DFT results

PW91 gives YPb2TaO6 (Amm2) (+1.5% uniaxial strain along [010]) a hole mass (harmonic mean over directions) of 0.737 m_e, an energy relative to the unstrained cell of 1.238 meV/atom and a uniaxial stress, positive in tension of 1.653 GPa.
WC gives MnFePtNi (Pmmm) (+1.6% biaxial strain in the (010) plane) a density of states within about 0.2 eV of the Fermi level of 1.104 states/eV per atom, a mean Fermi velocity of 2.890 10⁵ m/s, a spin polarisation near the Fermi level of -37.14 % and a largest spin moment on one atom of 3.260 μB.